First-principles data

With vdW-DF-cx, we obtain for monoclinic GaAl2N2P (space group P21, no. 4) (remark: doubtful) a hole mass (harmonic mean over directions) of 0.489 m_e.

With DFT (PBEsol), we obtain for PtNi3Ge4 (space group Pm) a lattice constant a of 5.396 Å, a lattice constant b of 3.519 Å, a lattice constant c of 5.870 Å, a density of 9.858 g/cm³, a mean distance to the nearest neighbour of 2.365 Å and a β of the conventional cell of 90.17 °.

With rigid-ion Morse (force field), we obtain for tetragonal ordered Sr0.5Ba0.5ZrO3 (space group P4/mmm, no. 123) (+1.5% uniaxial strain along [100]) a volume of 14.7 Å³/atom.

Calculations on orthorhombic intermetallic Pt2AgZn (space group Pmmm, no. 47) (-1% biaxial strain in the (100) plane) with PET-MAD-S 1.6 (machine-learned potential) (remark: without LO-TO splitting) yield a highest zone-center phonon of 192 cm-1.

With LAK, we obtain for hexagonal Ti2P4Te (space group P-6m2, no. 187) a density of states within about 0.2 eV of the Fermi level of 0.422 states/eV per atom.

Calculations on Sc4InN5 (space group R-3m) (-0.75% uniaxial strain along [11-20]) with LAK yield a calculated band gap of 1.03 eV.

With DFT (PBEsol), we obtain for SiPb (space group I-4m2) a formation energy of 0.49 eV/atom.

With DFT (PBEsol), we obtain for hexagonal lanthanum aluminum arsenide La2AlAs3 (space group P-6m2, no. 187) a volume of 25.4 Å³/atom.